Computed values

amorphous SiO2 surface with an OH density of 4.1 nm⁻², reaction O-H* + HfCl4 → O-HfCl3* + HCl at a full inhibitor layer of benzotriazole (bound by benzotriazole + OH* → C6H4N3* + H2O; 2.1 per nm²), supercell area 1.45 nm², p_gas = 10 Pa by transition-state theory on optB88-vdW//r2SCAN+rVV10 (remark: not checked against measurements; one patch of a glass that a learned potential made; the slab has a lower form; with estimated vibrations) -> log10 of the net rate per site in s⁻¹, ignoring competing reactions (150 °C) 2.9, log10 of the net rate per site in s⁻¹, ignoring competing reactions (250 °C) 3.1, log10 of the net rate per site in s⁻¹, ignoring competing reactions (350 °C) 2.7